trigonal MoWN₂ (P-3m1, No. 164), Hf substitutional on W (HfW), 1 out of 9
functional: GGA-PBE
remark: doubtful: it includes the strain energy of another functional's geometry
energy of substitution: -2.52 eV

trigonal ZrHf₂Se₃Te₃ (P3m1, No. 156), Ta substitutional on Hf (TaHf) (site 2 of 2), 1 out of 8
functional: PET-OMAD-S (machine-learned potential)
remark: doubtful: it includes the strain energy of another functional's geometry
energy of substitution: 1.75 eV

trigonal Pb₆SeTe₅ (P-3m1, No. 164), Sb substitutional on Pb (SbPb) (site 3 of 3), 1 out of 18
functional: r²SCAN
energy of substitution: 1.78 eV

monoclinic Al₃PSb₂ (Cm, No. 8), Sn substitutional on Al (SnAl) (next to 2 P and 2 Sb), 1 out of 15
functional: PET-OMat-S (machine-learned potential)
energy of substitution: 0.92 eV

Cd4SeTe3 (Pmm2), Cl substituting for Se, 1 in 4
functional: r²SCAN
energy of substitution: 0.69 eV

InGaAsSb (Pmm2), Zn substituting for Ga, 1 in 8
functional: GGA-PBE
remark: doubtful
energy of substitution: 0.33 eV

V3Al (Pm-3n), Si substituting for Al, 1 in 8
functional: r2SCAN+rVV10
remark: doubtful: it includes the strain energy of another functional's geometry
energy of substitution: -1.32 eV

orthorhombic LiHS (lithium hydrosulfide) (Ama2, No. 40), Pb substitutional on Li (PbLi), 1 out of 16
functional: GGA-PBEsol
energy of substitution: 3.46 eV

rhombohedral Sr₃LiSbO₆ (R-3c, No. 167), Zn substitutional on Li (ZnLi), 1 out of 4
functional: PBE+D3
remark: doubtful: it includes the strain energy of another functional's geometry
energy of substitution: 3.78 eV

CaHgGeSb2 (P-6m2), Sc substituting for Ca, 1 in 6
functional: r²SCAN
energy of substitution: 0.12 eV

GeSb2Te4 (R-3m), Si substituting for Sb, 1 in 8
functional: PET-MAD-S 1.6 (machine-learned potential)
energy of substitution: 0.46 eV

Li2ZnSnSe4 (I-4), Bi substituting for Zn, 1 in 4
functional: LDA
remark: doubtful: it includes the strain energy of another functional's geometry
energy of substitution: 1.92 eV